Computed values

A sheet of NbSnS4 [P2/m] (2 layers) was studied in optB88-vdW, where its cleavage energy equals 0.40 J/m2.